| formula | symmetry | theory | bulk modulus [GPa] |
|---|---|---|---|
| PPbF7 | P-1, No. 2 | rVV10 | 37 |
| Sc2SbS | R-3m | MACE-MPA-0 (machine-learned potential) | 70 |
| Al8Hg | I4/mmm, No. 139 | PET-MAD-S 1.6 (machine-learned potential) | 81 |
| CdZn3S3Te | R3m | GGA-PBEsol | 65 |
| Al2CoIr2FeMn2 | P-4m2, No. 115 | GGA-PBEsol | 229 |
| Cu2MoTaTi2 | P4mm, No. 99 | EAM (force field) | 125 |
| AlPtV6 | Pm-3, No. 200 | MACE-MPA-0 (machine-learned potential) | 161 |
| CdMn2O4 | Imma | HSE | 136 |